First-principles data

1. ordered Mg0.5Zn0.5Se, (11-20)-oriented film, about 10 Å thick, with Te for the outermost Se: revPBE+D3(BJ) EA 3.2 eV